Computed values

compound; space group; case; theory; harmonic average of the effective mass of holes over crystal directions [m0]; strain energy [meV per atom]; applied uniaxial stress (σ > 0 for tension) [GPa]
Hf3TiO8; I-42m; -1.2% uniaxial strain along [110]; DFT (r2SCAN); 1.663; -0.295; 0.503